Computed values

1. clean AlN(10-10) surface, surface N atom (bonded to 2 Al, and to Ti of the adsorbate; 0.3 Å above the adsorbate-free surface's top heavy atom) beside the adsorbed product of the step TiCl4 → TiCl3* + Cl*, coverage 1.08 per nm²: r²SCAN+rVV10 (remark: the product may have lower forms) minimum N–Al bond length 1.90 Å, maximum bond distance r_max(N–Al) 1.95 Å, interatomic distance of the N-Ti bond (substrate to adsorbate) 1.78 Å